With HSE, we obtain for near-interface V_O for SiO2 on the polar c-plane faces of 4H-SiC (3.5 Å into the amorphous SiO2 from interface 1, the Si face, (0001), of 4H-SiC against SiO2, total charge 0, reaction: Si-Si + a free H atom → Si• + H-Si, or a bridge of H) (remark: one path at one site in one model; the products have a lower arrangement; not checked against measurements) an energy of the final state relative to the neutral site alone and a free H atom of -1.65 eV. With HSE, we obtain for an O vacancy near the SiO2/GaN interface, polar faces of GaN (3.0 Å into the amorphous SiO2 from interface 1, the Ga face, (0001), of GaN against SiO2, total charge 0, reaction: among the atoms of Si-Si + a free H atom, a step that breaks Ga-O and forms Si-H) (remark: one path at one site in one model; not checked against measurements) an energy of the final state relative to the neutral site alone and a free H atom of -1.63 eV.